Ni3Sn (Pmmn), (001) surface, 13.5 Å film by DFT-r2SCAN → mean density of states in a window of roughly ±0.2 eV centred on EF 0.865 states/eV per atom
Rh4Ni5 (I4/mmm) by DFT-HSE06 (remark: doubtful: it includes the strain energy of another functional's geometry) → ΔHf -0.1 eV/atom
Sn3PtS7Te (R3m) by DFT-HSE06 → calculated largest energy gap near the Fermi level 1.015 eV, calculated E_gap (HOMO-LUMO) 1.015 eV
Mg₂SeTe (#160), neutral tellurium vacancy (VTe), 52 atoms per supercell by DFT-HSE06 → average outward relaxation of the first-neighbor shell around the defect -0.280 Å, greatest distance moved by any host atom 0.585 Å
W₂Ta₂SSe₇ (#6), neutral copper interstitial defect (Cuᵢ), 24 atoms per supercell by r²SCAN+rVV10 → mean density of states in a window of roughly ±0.4 eV centred on EF 0.377 states/eV per atom
Ti2GaC MAX phase (P63/mmc), Cu substituting for Ga, 25% Cu by DFT-r2SCAN → a-axis length 3.055 Å, length of lattice vector c 13.29 Å, mean dopant-site bond length (CN = 12) 2.891 Å, atomic volume change ΔΩ/Ω0 -1.275 %
AlMg₃Ba₂Ge₄ (#115), neutral barium vacancy (VBa), 30 atoms per supercell by DFT-r2SCAN → mean density of states in a window of roughly ±0.4 eV centred on EF 0.190 states/eV per atom
In₇P₅As₂ (#119), gallium incorporated on the indium sublattice (GaIn) (site 2 of 4), site fraction 1/14 by DFT-PBEsol → substitution energy -0.2 eV
ZnNiRh₄, (100) thin film, approximately 13 Å thick, indexed in the ordered unit cell, with Co on the outermost Ni sites by HSE12s → net magnetization 1.0 μB per atom
(112̄0)-oriented Ni₂Co₂Fe surface (#160), film thickness 7.4 Å by DFT-PBEsol → electron work function 4.4 eV
KCrS₂ (potassium chromium disulfide) (#164), (112̄0) surface plane, film thickness 3.6 Å by DFT-r2SCAN → max. atomic spin moment ms 3.059 μ_B
AlMnAg₂S₄ (#5) by DFT-PBEsol → mean density of states in a window of roughly ±0.4 eV centred on EF 0.320 states/eV per atom, spin polarisation near the Fermi level 97.98 %, max. atomic spin moment ms 3.467 μ_B
Ca2SnO4 (Pbam), Au substituting for Sn, 1 in 4 by r²SCAN+D3(BJ)-ATM → net magnetic moment of the simulation cell (spin only) 1 μ_B, max. atomic spin moment ms 0.335 μ_B
gamma-CuTi-type AgTi, cobalt incorporated on the silver sublattice (CoAg), site fraction 1/16 by mBEEF (remark: doubtful: it includes the strain energy of another functional's geometry) → substitution energy 0.8 eV
(001)-oriented MgH₂OCl₂ surface (#62), film thickness 11.3 Å by DFT-HSE06 → ionisation energy 6.3 eV
Ti₃MgC (#221), neutral carbon vacancy (VC), 40 atoms per supercell by DFT-r2SCAN → mean density of states in a window of roughly ±0.4 eV centred on EF 0.709 states/eV per atom
Pd₂Co₅Fe₃ (#156), copper incorporated on the iron sublattice (CuFe) (site 2 of 3), 16.7% Cu-doped by DFT-PBEsol → mean density of states in a window of roughly ±0.4 eV centred on EF 1.220 states/eV per atom, spin polarisation near the Fermi level -45.26 %, net magnetic moment of the simulation cell (spin only) 30.41 μ_B, max. atomic spin moment ms 2.667 μ_B
LuY₂La₃O₉ (#156), neutral lanthanum vacancy (VLa) (site 2 of 3), 30 atoms per supercell by DFT-r2SCAN → calculated largest energy gap near the Fermi level 1.963 eV, calculated E_gap (HOMO-LUMO) 0.000 eV
TlMoOCl₄ (#5), freestanding sheet, layer number N = 1 by r²SCAN+rVV10 → mean nearest-neighbour (NN) spacing 2.295 Å, thickness excluding van der Waals radii 3.301 Å, a-axis length 4.006 Å, lattice parameter b 7.278 Å
Tl₄Sc₂InLuSe₈ (#12) by PET-OMat-S (machine-learned potential) → average volume per atom 28 Å³/atom
(110)-oriented Hf₃Mg₅ surface (#123), film thickness 4.4 Å by DFT-r2SCAN → E_surf 1.2 J/m^2
(001)-oriented CoIr surface (#141), film thickness 9.3 Å by rVV10 (remark: doubtful) → calculated Eg 0.0 eV
Y₄SbAsSe₂ (#10), tungsten incorporated on the antimony sublattice (WSb), site fraction 1/4 by MS0 (remark: doubtful: it includes the strain energy of another functional's geometry) → substitution energy 5.9 eV
Al₄Ga₈AsPSb₁₀ (#8) by PET-OMAD-S (machine-learned potential) → average volume per atom 27 Å³/atom